Relaxed structures from a DFT study of Be on In's site next to Sn on In's site in InP (F-43m)

They can include metastable forms and reference structures, such as a clean host or a free molecule. Learned potentials proposed many of the starting structures, and made any amorphous part.

A periodic cell (BeIn126P128Sn), relaxed in HSE06:
256
Lattice="-11.8044 11.8044 11.8044 11.8044 -11.8044 11.8044 11.8044 11.8044 -11.8044" pbc="T T T"
P 10.323 10.324 -7.379
In 8.845 8.845 -5.905
In 14.726 8.852 -5.923
In 11.794 11.794 -5.9
In 8.851 14.727 -5.923
P 10.327 7.376 -4.427
P 16.214 7.381 -4.442
P 7.376 10.327 -4.427
P 7.381 16.215 -4.442
In 8.852 5.899 -2.952
In 14.752 5.899 -2.955
In 5.899 8.852 -2.952
In 5.899 14.752 -2.955
In 11.801 8.85 -2.949
In 8.85 11.801 -2.949
P 7.38 1.475 -1.478
P 4.403 4.404 -1.474
P 10.33 4.424 -1.477
P 16.231 4.422 -1.477
P 7.369 7.37 -1.474
P 13.28 7.374 -1.475
P 4.424 10.33 -1.477
P 10.33 10.33 -1.472
P 7.374 13.281 -1.475
P 4.422 16.231 -1.477
In 11.807 -0.003 0.001
In 2.936 2.936 0.025
In 14.776 2.924 0.002
In 20.646 2.944 -0.028
In 8.856 2.951 0.001
In 5.89 5.891 0
In 11.811 5.892 0.002
In 17.71 5.894 -0.001
In 8.85 8.85 0
In 2.95 8.857 0.001
In -0.003 11.807 0.001
In 5.892 11.812 0.002
In 2.924 14.776 0.002
In 5.894 17.71 -0.001
In 2.944 20.646 -0.028
P 7.382 -1.474 1.48
P 16.266 1.434 1.459
P 22.139 1.445 1.463
P 4.432 1.472 1.478
P 10.33 1.476 1.478
P 1.472 4.432 1.478
P 7.377 4.426 1.476
P 13.292 4.411 1.473
P 19.191 4.412 1.475
P -1.474 7.382 1.48
P 4.425 7.377 1.476
P 10.331 7.373 1.473
P 16.233 7.371 1.477
P 1.476 10.33 1.478
P 7.373 10.331 1.473
P 4.411 13.292 1.473
P 7.371 16.234 1.476
P 1.434 16.266 1.459
P 4.411 19.191 1.475
P 1.444 22.139 1.464
In 20.618 -0.112 2.887
In 14.769 -0.008 2.947
In 17.707 2.928 2.944
In 11.804 8.852 2.949
In 8.852 11.804 2.949
In -0.008 14.769 2.947
In 2.928 17.707 2.943
In -0.112 20.618 2.887
In 11.807 -2.954 2.953
In 2.946 0.019 2.954
In 8.854 0.008 2.96
In 0.019 2.946 2.954
In 5.907 2.958 2.962
In 11.807 2.952 2.957
In 2.957 5.907 2.962
In 8.853 5.904 2.955
In 14.756 5.895 2.952
In 0.008 8.855 2.96
In 5.904 8.853 2.955
In -2.954 11.807 2.952
In 2.951 11.807 2.957
In 5.894 14.756 2.952
P 7.373 -4.427 4.426
P 4.412 -1.475 4.416
P 10.329 -1.476 4.428
P 16.268 -1.493 4.388
P 19.205 1.436 4.38
P 1.474 1.475 4.439
P 7.381 1.488 4.442
P 13.287 1.469 4.422
P -1.475 4.413 4.416
P 4.433 4.433 4.438
P 10.33 4.431 4.434
P 16.237 4.415 4.42
P -4.428 7.373 4.426
P 1.488 7.381 4.442
P 7.379 7.379 4.432
P 13.276 7.373 4.427
P -1.476 10.33 4.428
P 4.431 10.33 4.434
P 10.326 10.326 4.424
P 1.469 13.287 4.421
P 7.373 13.276 4.427
P 4.414 16.237 4.42
P -1.493 16.268 4.388
P 1.436 19.205 4.38
In 8.851 -2.95 5.9
In 14.777 -2.95 5.879
In 5.895 0.005 5.9
In 11.806 0.003 5.902
In 17.713 -0.009 5.882
In 14.755 2.948 5.9
In 2.957 2.958 5.913
In 8.851 2.977 5.93
In 0.005 5.895 5.9
In 5.91 5.91 5.924
In 11.797 5.912 5.918
In 17.705 5.894 5.899
In 14.738 8.848 5.914
In -2.951 8.851 5.9
In 2.977 8.851 5.93
In 8.855 8.855 5.912
In 0.002 11.807 5.902
In 5.912 11.797 5.918
In 11.799 11.799 5.903
In 8.847 14.738 5.914
In -2.95 14.778 5.879
In 2.948 14.755 5.9
In -0.009 17.713 5.882
In 5.894 17.705 5.899
P 10.329 -4.427 7.376
P 16.23 -4.432 7.376
P 1.473 -1.475 7.38
P 7.371 -1.476 7.373
P 13.293 -1.478 7.364
P -1.475 1.473 7.38
P 4.433 1.484 7.386
P 10.329 1.478 7.38
P 16.238 1.469 7.365
P 1.483 4.433 7.386
P 13.278 4.424 7.376
P 7.395 4.469 7.42
P -1.476 7.371 7.373
P 4.468 7.396 7.42
P 10.322 7.388 7.399
P 16.227 7.372 7.378
P -4.427 10.33 7.376
P 1.477 10.33 7.38
P 7.387 10.323 7.399
P 13.242 10.312 7.402
P 10.311 13.242 7.401
P -1.479 13.293 7.364
P 4.424 13.278 7.376
P -4.432 16.23 7.376
P 1.469 16.239 7.365
P 7.372 16.228 7.378
In 8.846 -5.897 8.847
In 5.891 -2.952 8.844
In 11.809 -2.946 8.844
In 14.756 0.003 8.848
In -2.953 5.891 8.844
In -5.898 8.846 8.847
In -2.946 11.81 8.844
In 0.002 14.757 8.848
In 14.751 -5.904 8.852
In 2.952 0.004 8.855
In 8.849 0.003 8.852
In 0.004 2.952 8.855
In 5.909 2.971 8.861
In 11.795 2.961 8.861
In 2.971 5.909 8.861
In 14.746 5.901 8.855
In 8.83 5.98 8.939
In 0.002 8.849 8.852
In 5.98 8.83 8.939
In 11.754 8.865 8.914
In 2.961 11.795 8.861
In 8.865 11.754 8.915
In 5.9 14.746 8.855
In -5.904 14.751 8.852
P 10.326 -7.373 10.33
P 7.372 -4.425 10.326
P 13.28 -4.424 10.327
P 4.425 -1.476 10.329
P 10.329 -1.476 10.324
P 1.491 1.491 10.334
P 7.378 1.478 10.329
P 13.277 1.477 10.325
P -1.476 4.426 10.329
P 10.323 4.437 10.332
P 4.472 4.472 10.346
P -4.425 7.373 10.326
P 1.478 7.378 10.329
P 13.262 7.37 10.332
P -7.373 10.326 10.33
P -1.476 10.33 10.324
P 4.437 10.323 10.332
P 1.477 13.277 10.325
P 7.37 13.262 10.332
P 7.562 7.563 10.502
P 10.181 10.181 10.501
In 11.802 -5.892 11.803
In 2.953 -2.955 11.804
In 8.851 -2.948 11.803
In 0.007 0.008 11.802
In 5.903 0.003 11.803
In -2.955 2.953 11.804
In 2.98 2.98 11.801
In 8.851 2.961 11.806
In 0.002 5.903 11.803
In 5.989 5.989 11.784
In 11.719 5.969 11.831
Be 8.849 8.85 11.84
In -2.948 8.852 11.803
In 2.96 8.852 11.806
In 5.969 11.72 11.831
Sn 11.732 11.732 11.79
In -5.892 11.802 11.803
P 10.154 7.539 13.112
P 7.538 10.154 13.112
P 1.477 -1.476 13.278
P 7.374 -1.477 13.283
P -1.477 1.477 13.278
P 4.429 1.48 13.28
P 10.325 1.477 13.28
P 1.479 4.429 13.28
P 7.379 4.439 13.275
P -1.477 7.374 13.283
P 4.439 7.38 13.275
P 1.476 10.325 13.28
In 5.908 2.963 14.747
In 2.963 5.908 14.747
In 8.868 5.972 14.683
In 5.972 8.868 14.683
In 8.854 -5.904 14.752
In 5.896 -2.952 14.76
In 2.951 0.002 14.753
In 0.001 2.952 14.753
In -2.952 5.896 14.76
In -5.904 8.854 14.752
P 4.414 -1.478 16.241
P 1.47 1.471 16.233
P 7.371 1.479 16.232
P -1.479 4.414 16.241
P 4.424 4.424 16.233
P 1.479 7.371 16.232
P 7.378 7.378 16.22
In 5.895 0.001 17.709
In 2.948 2.948 17.703
In 0 5.895 17.709
In 5.906 5.907 17.696
P 4.408 1.47 19.195
P 1.469 4.408 19.195
In 2.942 -0.036 20.651
In -0.036 2.943 20.651
P 1.422 1.422 22.159

A periodic cell (BeIn126P128Sn), relaxed in DD-r2SCAN (10.3% exact exchange):
256
Lattice="-11.784 11.784 11.784 11.784 -11.784 11.784 11.784 11.784 -11.784" pbc="T T T"
P 10.306 10.306 -7.366
In 8.83 8.83 -5.894
In 14.701 8.837 -5.912
In 11.774 11.774 -5.889
In 8.836 14.702 -5.912
P 7.36 4.419 -4.421
P 10.309 7.364 -4.419
P 16.186 7.368 -4.434
P 7.363 10.31 -4.419
P 7.368 16.187 -4.434
In 8.837 5.89 -2.946
In 14.727 5.889 -2.95
In 5.889 8.837 -2.946
In 11.781 8.835 -2.944
In 8.834 11.781 -2.944
In 5.889 14.727 -2.95
P 7.367 1.473 -1.475
P 4.396 4.396 -1.472
P 10.312 4.417 -1.474
P 16.203 4.415 -1.474
P 1.473 7.368 -1.475
P 7.357 7.357 -1.472
P 13.257 7.362 -1.472
P 4.417 10.313 -1.474
P 10.312 10.313 -1.469
P 7.361 13.258 -1.472
P 4.414 16.203 -1.474
In 11.786 -0.002 0.001
In 2.932 2.932 0.025
In 8.841 2.946 0.002
In 14.75 2.92 0.002
In 20.61 2.94 -0.027
In 5.88 5.881 0.001
In 11.791 5.882 0.002
In 17.679 5.884 -0.001
In 2.945 8.842 0.002
In 8.834 8.835 0
In -0.003 11.787 0.001
In 5.882 11.792 0.002
In 2.919 14.751 0.002
In 5.883 17.68 -0.001
In 2.939 20.61 -0.027
P 7.369 -1.471 1.478
P 16.237 1.432 1.458
P 22.1 1.443 1.462
P 4.424 1.47 1.476
P 10.312 1.474 1.476
P 1.469 4.425 1.476
P 7.364 4.418 1.473
P 13.269 4.404 1.471
P 19.158 4.405 1.473
P -1.472 7.37 1.477
P 4.418 7.365 1.473
P 10.313 7.36 1.471
P 16.205 7.359 1.475
P 1.473 10.313 1.476
P 7.36 10.313 1.471
P 4.403 13.27 1.471
P 1.432 16.238 1.458
P 7.358 16.206 1.475
P 4.404 19.158 1.473
P 1.443 22.1 1.462
In 5.89 -2.945 2.943
In 11.786 -2.948 2.948
In 20.581 -0.11 2.884
In 2.941 0.019 2.949
In 14.743 -0.007 2.943
In 0.018 2.942 2.949
In 17.676 2.924 2.939
In 14.73 5.885 2.947
In 11.783 8.837 2.944
In -2.949 11.787 2.948
In 8.836 11.784 2.944
In -0.008 14.743 2.943
In 5.885 14.731 2.947
In 2.924 17.676 2.939
In -0.111 20.582 2.884
In 8.839 0.009 2.956
In 11.786 2.947 2.952
In 5.897 2.953 2.957
In 2.952 5.897 2.957
In 8.838 5.894 2.95
In 0.008 8.84 2.956
In 5.894 8.838 2.95
In 2.947 11.787 2.952
P 7.361 -4.42 4.419
P 4.405 -1.472 4.409
P 10.311 -1.473 4.421
P 16.239 -1.489 4.382
P 19.171 1.434 4.374
P 1.472 1.472 4.432
P 7.368 1.486 4.435
P 13.263 1.467 4.415
P -1.473 4.406 4.409
P 4.425 4.425 4.43
P 10.312 4.424 4.426
P 16.209 4.408 4.413
P -4.42 7.361 4.419
P 1.485 7.369 4.435
P 7.366 7.367 4.424
P 13.253 7.36 4.42
P -1.474 10.312 4.421
P 4.424 10.312 4.426
P 10.308 10.308 4.417
P 1.467 13.264 4.414
P 7.36 13.253 4.42
P -1.49 16.24 4.382
P 4.407 16.209 4.413
P 1.434 19.172 4.374
In 8.835 -2.945 5.89
In 14.752 -2.945 5.869
In 5.884 0.005 5.89
In 11.786 0.003 5.892
In 17.682 -0.008 5.873
In 14.729 2.943 5.891
In 2.952 2.952 5.903
In 8.836 2.972 5.92
In 0.004 5.885 5.89
In 5.899 5.9 5.914
In 11.776 5.902 5.909
In 17.674 5.885 5.889
In -2.946 8.836 5.89
In 2.971 8.836 5.92
In 8.839 8.84 5.902
In 14.713 8.833 5.904
In 0.002 11.786 5.892
In 5.902 11.777 5.909
In 11.778 11.779 5.893
In 2.943 14.73 5.891
In 8.832 14.713 5.904
In -2.945 14.753 5.869
In -0.009 17.682 5.873
In 5.884 17.675 5.889
P 10.312 -4.419 7.363
P 16.202 -4.424 7.363
P 1.47 -1.472 7.368
P 7.358 -1.473 7.361
P 13.27 -1.475 7.351
P -1.473 1.471 7.368
P 4.425 1.481 7.373
P 10.311 1.475 7.367
P 16.21 1.467 7.353
P 1.48 4.425 7.373
P 13.255 4.417 7.364
P 7.382 4.46 7.407
P -1.474 7.359 7.361
P 4.46 7.382 7.407
P 10.304 7.375 7.387
P 16.199 7.36 7.366
P -4.42 10.312 7.363
P 1.475 10.312 7.367
P 7.374 10.305 7.387
P 13.219 10.294 7.389
P 10.294 13.22 7.389
P -1.476 13.27 7.351
P 4.416 13.255 7.364
P 1.467 16.211 7.353
P 7.36 16.2 7.366
In 8.83 -5.887 8.832
In 14.726 -5.893 8.837
In 5.881 -2.947 8.83
In 11.789 -2.94 8.829
In 2.947 0.004 8.84
In 8.833 0.003 8.837
In 14.731 0.003 8.833
In 0.004 2.947 8.84
In 5.898 2.966 8.846
In 11.775 2.956 8.846
In -2.948 5.881 8.83
In 2.965 5.899 8.846
In 14.72 5.891 8.84
In -5.888 8.831 8.832
In 0.002 8.834 8.837
In -2.941 11.79 8.829
In 2.955 11.775 8.846
In -5.893 14.726 8.837
In 0.002 14.731 8.833
In 5.89 14.721 8.84
In 8.814 5.969 8.923
In 5.968 8.814 8.923
In 11.734 8.85 8.898
In 8.849 11.735 8.898
P 10.308 -7.36 10.313
P 7.359 -4.417 10.309
P 4.418 -1.473 10.311
P 10.312 -1.473 10.306
P 1.488 1.489 10.317
P 7.365 1.475 10.312
P 13.254 1.474 10.308
P -1.474 4.418 10.311
P 10.305 4.429 10.315
P 4.464 4.464 10.328
P -4.418 7.36 10.309
P 1.475 7.365 10.312
P 13.239 7.357 10.314
P -7.36 10.308 10.313
P -1.473 10.312 10.306
P 4.428 10.306 10.315
P 7.357 13.239 10.314
P 1.474 13.255 10.308
P 7.546 7.547 10.481
P 10.165 10.166 10.48
In 11.781 -5.881 11.783
In 2.948 -2.95 11.784
In 8.836 -2.942 11.783
In 0.007 0.008 11.782
In 5.892 0.003 11.783
In -2.95 2.949 11.784
In 2.974 2.975 11.781
In 8.836 2.955 11.786
In 0.002 5.893 11.783
In 5.977 5.978 11.763
In 11.7 5.958 11.811
In -2.943 8.837 11.783
In 2.955 8.837 11.786
Be 8.833 8.833 11.821
In 5.957 11.701 11.811
Sn 11.712 11.713 11.769
In -5.882 11.782 11.783
P 10.138 7.523 13.092
P 7.523 10.139 13.092
P 1.474 -1.474 13.256
P 7.361 -1.474 13.261
P -1.474 1.475 13.256
P 4.421 1.477 13.258
P 10.307 1.474 13.258
P 1.476 4.422 13.258
P 7.366 4.431 13.253
P -1.474 7.361 13.261
P 4.431 7.367 13.253
P 1.474 10.308 13.258
In 8.838 -5.893 14.727
In 5.886 -2.946 14.735
In 2.946 0.002 14.728
In 0.001 2.947 14.728
In 5.897 2.958 14.722
In -2.947 5.886 14.735
In 2.958 5.898 14.722
In 8.853 5.961 14.659
In 5.96 8.853 14.659
P 4.406 -1.476 16.213
P 1.468 1.468 16.205
P 7.358 1.477 16.205
P -1.476 4.407 16.213
P 4.416 4.417 16.205
P 1.476 7.358 16.205
P 7.365 7.366 16.193
In 5.885 0.001 17.679
In 2.943 2.943 17.672
In 0 5.886 17.679
In 5.896 5.897 17.666
P 4.401 1.468 19.163
P 1.467 4.401 19.163
In 2.938 -0.035 20.615
In -0.036 2.939 20.615
P 1.421 1.422 22.12

A periodic cell (BeIn126P128Sn), relaxed in r2SCAN:
256
Lattice="-11.8135 11.8135 11.8135 11.8135 -11.8135 11.8135 11.8135 11.8135 -11.8135" pbc="T T T"
P 10.331 10.332 -7.384
In 8.852 8.852 -5.909
In 14.738 8.859 -5.927
In 11.803 11.804 -5.904
In 8.858 14.738 -5.927
P 7.378 4.43 -4.432
P 10.335 7.382 -4.43
P 16.227 7.387 -4.445
P 7.382 10.336 -4.43
P 7.386 16.227 -4.445
In 8.859 5.904 -2.954
In 14.764 5.904 -2.957
In 5.904 8.859 -2.954
In 11.81 8.857 -2.951
In 8.857 11.811 -2.951
In 5.903 14.764 -2.957
P 7.386 1.477 -1.478
P 4.407 4.407 -1.475
P 10.338 4.428 -1.477
P 16.243 4.426 -1.478
P 1.476 7.387 -1.478
P 7.375 7.375 -1.475
P 13.291 7.38 -1.476
P 4.428 10.339 -1.477
P 10.338 10.339 -1.473
P 7.38 13.291 -1.476
P 4.425 16.244 -1.478
In 11.816 -0.002 0.001
In 2.939 2.939 0.025
In 14.788 2.927 0.002
In 20.661 2.947 -0.028
In 8.863 2.953 0.002
In 5.895 5.895 0.001
In 11.821 5.897 0.002
In 17.723 5.899 -0.001
In 2.953 8.864 0.002
In 8.856 8.857 0
In -0.003 11.816 0.001
In 5.896 11.821 0.002
In 2.926 14.788 0.002
In 5.898 17.724 -0.001
In 2.946 20.662 -0.028
P 7.388 -1.475 1.481
P 16.279 1.435 1.461
P 22.153 1.447 1.467
P 4.436 1.474 1.479
P 10.338 1.478 1.48
P 1.473 4.436 1.479
P 7.383 4.429 1.477
P 13.303 4.415 1.474
P 19.206 4.416 1.477
P -1.475 7.389 1.481
P 4.429 7.383 1.477
P 10.339 7.379 1.474
P 16.246 7.377 1.478
P 1.477 10.339 1.48
P 7.378 10.339 1.474
P 4.414 13.303 1.474
P 7.377 16.247 1.478
P 1.435 16.279 1.461
P 4.415 19.206 1.477
P 1.447 22.154 1.467
In 20.632 -0.112 2.89
In 14.78 -0.007 2.95
In 17.72 2.931 2.947
In -0.008 14.78 2.95
In 2.931 17.721 2.947
In -0.112 20.633 2.89
In 5.905 -2.953 2.95
In 11.816 -2.956 2.955
In 2.948 0.019 2.957
In 8.861 0.009 2.963
In 0.018 2.949 2.957
In 5.912 2.96 2.965
In 11.816 2.955 2.96
In 2.96 5.912 2.965
In 8.86 5.909 2.958
In 14.767 5.9 2.955
In 0.008 8.862 2.963
In 5.908 8.861 2.958
In 11.813 8.859 2.952
In -2.956 11.816 2.955
In 2.954 11.816 2.96
In 8.858 11.813 2.952
In 5.899 14.768 2.955
P 7.379 -4.431 4.43
P 4.416 -1.476 4.42
P 10.337 -1.477 4.432
P 16.28 -1.493 4.392
P 19.219 1.437 4.384
P 1.475 1.476 4.443
P 7.387 1.49 4.446
P 13.297 1.471 4.425
P -1.477 4.417 4.42
P 4.436 4.437 4.441
P 10.337 4.435 4.437
P 16.249 4.419 4.424
P -4.431 7.38 4.43
P 1.489 7.387 4.446
P 7.384 7.385 4.435
P 13.286 7.379 4.431
P -1.477 10.338 4.432
P 4.435 10.338 4.438
P 10.334 10.334 4.428
P 1.47 13.297 4.425
P 7.378 13.287 4.431
P 4.418 16.25 4.424
P -1.494 16.281 4.392
P 1.437 19.22 4.384
In 8.858 -2.952 5.905
In 14.789 -2.952 5.884
In 5.899 0.005 5.905
In 11.816 0.003 5.907
In 17.726 -0.008 5.887
In 2.959 2.96 5.918
In 8.858 2.98 5.935
In 14.766 2.951 5.905
In 0.004 5.899 5.905
In 5.914 5.914 5.929
In 11.806 5.917 5.923
In 17.718 5.899 5.904
In -2.953 8.858 5.905
In 2.979 8.858 5.935
In 8.861 8.862 5.917
In 14.749 8.855 5.92
In 0.003 11.816 5.907
In 5.916 11.806 5.923
In 11.808 11.808 5.908
In 8.854 14.75 5.92
In -2.952 14.79 5.884
In 2.95 14.767 5.905
In -0.009 17.727 5.887
In 5.899 17.719 5.904
P 10.337 -4.43 7.382
P 16.243 -4.435 7.382
P 1.474 -1.476 7.386
P 7.377 -1.477 7.379
P 13.303 -1.479 7.369
P -1.476 1.475 7.386
P 4.436 1.485 7.392
P 10.337 1.479 7.386
P 16.251 1.471 7.372
P 1.484 4.436 7.392
P 13.288 4.428 7.383
P 7.401 4.472 7.426
P -1.477 7.377 7.379
P 4.472 7.401 7.426
P 10.33 7.393 7.405
P 16.24 7.379 7.384
P -4.431 10.338 7.382
P 1.479 10.338 7.386
P 7.392 10.33 7.405
P 13.252 10.32 7.408
P -1.48 13.304 7.369
P 4.427 13.288 7.383
P 10.319 13.252 7.408
P 7.378 16.241 7.384
P 1.47 16.252 7.372
In 8.852 -5.902 8.854
In 14.762 -5.907 8.859
In 5.895 -2.954 8.852
In 11.819 -2.947 8.851
In 2.954 0.004 8.862
In 8.855 0.003 8.859
In 14.768 0.003 8.855
In 0.004 2.955 8.862
In 5.913 2.973 8.868
In 11.804 2.963 8.869
In -2.955 5.896 8.852
In 2.973 5.914 8.868
In 14.757 5.906 8.862
In 8.835 5.985 8.946
In 5.984 8.836 8.946
In -5.902 8.853 8.854
In 0.002 8.856 8.859
In 11.762 8.872 8.922
In -2.948 11.819 8.851
In 2.963 11.805 8.869
In 8.871 11.763 8.922
In -5.908 14.763 8.859
In 0.002 14.768 8.855
In 5.905 14.758 8.862
P 10.333 -7.378 10.339
P 7.378 -4.428 10.334
P 4.429 -1.477 10.337
P 10.337 -1.476 10.332
P 1.492 1.493 10.342
P 7.383 1.479 10.338
P 13.287 1.478 10.334
P -1.478 4.429 10.337
P 10.331 4.44 10.341
P -4.429 7.378 10.334
P 1.479 7.384 10.338
P 13.272 7.375 10.34
P -7.378 10.334 10.339
P -1.477 10.338 10.332
P 4.44 10.332 10.341
P 1.478 13.288 10.334
P 7.375 13.272 10.34
P 4.476 4.476 10.354
P 7.568 7.569 10.51
P 10.186 10.186 10.509
In 11.811 -5.896 11.813
In 2.955 -2.957 11.814
In 8.858 -2.95 11.812
In 0.008 0.008 11.812
In 5.907 0.003 11.813
In -2.958 2.956 11.814
In 2.982 2.983 11.81
In 8.858 2.963 11.815
In 0.002 5.908 11.813
In 5.993 5.994 11.793
In 11.728 5.974 11.841
In -2.95 8.859 11.812
In 2.962 8.859 11.815
In 5.973 11.729 11.841
Sn 11.74 11.741 11.799
In -5.897 11.811 11.813
Be 8.855 8.855 11.85
P 10.161 7.545 13.122
P 7.545 10.161 13.122
P 1.478 -1.477 13.289
P 7.379 -1.477 13.294
P -1.478 1.479 13.289
P 4.432 1.481 13.291
P 10.333 1.478 13.291
P 1.48 4.433 13.291
P 7.385 4.443 13.286
P -1.478 7.38 13.294
P 4.442 7.386 13.286
P 1.477 10.334 13.291
In 8.875 5.977 14.695
In 5.976 8.876 14.695
In 8.86 -5.908 14.764
In 5.9 -2.954 14.772
In 2.954 0.002 14.765
In 0.001 2.954 14.765
In 5.912 2.966 14.759
In -2.954 5.901 14.772
In 2.965 5.913 14.759
P 1.471 1.472 16.246
P 7.376 1.48 16.245
P 4.428 4.428 16.246
P 1.48 7.377 16.245
P 7.384 7.384 16.233
P 4.417 -1.479 16.254
P -1.48 4.418 16.254
In 5.9 0.001 17.723
In 2.95 2.951 17.717
In 0 5.9 17.723
In 5.911 5.912 17.71
P 4.412 1.471 19.211
P 1.471 4.412 19.211
In 2.945 -0.035 20.667
In -0.036 2.946 20.667
P 1.425 1.426 22.175
